## scandium monosilicide (No. 63), (131) face, outer planes as cut: Sc/Si/Si/Sc at depths of 0.0/0.3/0.4/0.7 Å, axes: 4.0 × 9.9 × 3.7 Å
RPBE//rev-vdW-DF2 results
remark: not checked against measurements
work function: 3.41 eV

## baddeleyite (zirconia), Ru replacing Zr (RuZr), net magnetization 2 μB (q = 0), 1 μB (q = -1)
r2SCAN results
remark: such values missed their lab check
relaxation energy (charge 0, from the geometry of charge -1): 0.74 eV
Huang Rhys factor (charge 0, from the geometry of charge -1): 13
effective phonon energy (charge 0, along the 0/-1 configuration coordinate): 50 meV
relaxation energy (charge -1, from the geometry of charge 0): 0.75 eV
Huang Rhys factor (charge -1, from the geometry of charge 0): 13
effective phonon energy (charge -1, along the 0/-1 configuration coordinate): 50 meV

## HCHO* → CH2* + O* on the Ni/Si-terminated NiSi(010) surface (lattice parameters b < a < c)
harmonic transition-state theory on RPBE//rev-vdW-DF2 results
log10 of the forward rate constant in s⁻¹ (200 °C): -1.6
log10 of the forward rate constant in s⁻¹ (300 °C): 1.0
log10 of the forward rate constant in s⁻¹ (400 °C): 2.8
log10 of the backward rate constant in s⁻¹ (300 °C, per site at unit coverages): -7.7
log10 of the reaction probability per collision from the gas (300 °C): -2.1

## surface reaction SiCl3F* → SiCl3* + F* on the Si-terminated IrSi(011) surface (axes b < a < c)
r2SCAN+rVV10//rev-vdW-DF2 results
remark: not checked against measurements
reaction energy (each species adsorbed separately): -1.67 eV

## β-Si3N4(0001) surface with 6.0 NH2/nm² and 6.0 NH/nm², reaction N-H* + HfCl4 → N-HfCl3* + HCl (first ligand exchange), 1.50 nm² simulation cell
rev-vdW-DF2//r2SCAN+rVV10 results
remark: not checked against measurements
reaction energy (from the separated reactants to the separated products): -0.03 eV
reaction energy (from the separated reactants to the separated products, at the best site found): -0.51 eV
reaction energy (from the separated reactants to the adsorbed products, before desorption): -0.43 eV
desorption energy of the gaseous product: 0.39 eV

## SiH2Cl2 adsorbed on bare NiAl(110), coverage 1.08 per nm², intact
vdW-DF2 results
remark: the same calculation in r2SCAN+rVV10 missed its lab check; partly dissociated, with a bond stretched by over 18%
adsorption energy (negative if bound): 0.11 eV

## Σ19 (331)[1-10] symmetric tilt grain boundary in rock-salt TaC
RPBE results
remark: not checked against measurements
work of separation: 4.15 J/m²

## Al8Mo3 (No. 12), aluminum-on-molybdenum-site plus molybdenum monovacancy pair, β = 101°
RPBE + transition-state theory with r2SCAN vibrations results
remark: the same calculation in r2SCAN missed its lab check on diffusion in compounds; a lower path may exist; uses lower magnetic states in which it wasn't relaxed; the path runs obliquely to this direction; an unusually large prefactor, for which the harmonic approximation is untested
log10 of the defect's own diffusion coefficient in cm²/s at 300 °C (along c): -45.1

## Al(CH3)3 on CH3-precovered Mo(110) (7.1 CH3/nm²), periodic surface cell of 1.12 square nanometres
rev-vdW-DF2 results
remark: this method missed its lab check on clean surfaces; an adsorbed state may be short-lived; it binds differently on the clean surface
change in adsorption energy from the clean surface (positive if weaker): 1.30 eV

## polar Pca2₁ phase of Hf0.5Zr0.5O2 with 12.5 cat.% Ga and 12.5 cat.% Ta, zero external stress, single Hf12Zr12Ga4Ta4O64 SQS cell, concerted ferroelectric switching via tetragonal geometry
PBEsol results
remark: the same calculation in r2SCAN+rVV10 missed its lab check; the tetragonal structure is distorted; real films switch at far lower fields
intrinsic coercive field from the path's steepest slope (forward): 6.2 MV/cm
intrinsic coercive field from the path's steepest slope (backward): 29.2 MV/cm

## gas-phase DEA reaction SnH3(CF3) + e⁻ → SnH2(CF3)⁻ + H
r2SCAN-D4//ωB97X-D3(BJ) results
remark: not checked against measurements
thermochemical threshold energy at 0 K: 0.55 eV

## nonpolar Pbcn phase of HfO2 with 6.25% of the cations replaced by Gd, 3.12% by Ce and 1.56% of the O atoms removed for charge neutrality, unstressed, disorder represented by a single Hf29Gd2CeO63 quasirandom cell
r2SCAN+rVV10 results
volume per cation site: 36.66 Å³